* hexagonal La2Mn2N3Cl3 (P-6m2): PET-OMat-S (machine-learned potential) formation energy -1.0 eV/atom
* half-Heusler ScAuSn: SCAN formation energy -1.1 eV/atom